LAK on r²SCAN geometries predicts that an O atom (bonded to 3 In and 1 Ga; 3.45 Å from the defect) at an O vacancy (charge +2; the missing O was bonded to 4 In; nearest metals In at 2.1 Å, In at 2.2 Å, In at 2.4 Å, In at 2.7 Å and In at 3.2 Å) in amorphous indium-gallium oxide (2:1 In:Ga) (remark: such values missed their lab check; a learned potential made the glass; the sign means little, as η is near 1) has a C_Q (e²qQ/h) of ¹⁷O of 1.19 MHz.